Calculated properties

Formula & Case & Method & Remark & Total electron-impact ionization cross section Q_ion(70 eV) [Å²] & Total electron-impact ionization cross section Q_ion(100 eV) [Å²] & Total electron-impact ionization cross section Q_ion(200 eV) [Å²] & Total electron-impact ionization cross section Q_ion(500 eV) [Å²] & Total electron-impact ionization cross section Q_ion(1000 eV) [Å²] \\
\hline
gaseous SiI(NMe2) & name: (dimethylamido)iodosilicon & binary-encounter-Bethe (BEB) theory on Hartree-Fock orbitals with an ωB97M-V threshold & not checked against measurements & 16.0 & 15.1 & 11.4 & 6.46 & 3.86 \\
gaseous AsBr2 & name: arsenic dibromide & binary-encounter-Bethe (BEB) theory on Hartree-Fock orbitals with an ωB97M-V threshold & not checked against measurements & 11.6 & 10.7 & 7.93 & 4.39 & 2.60 \\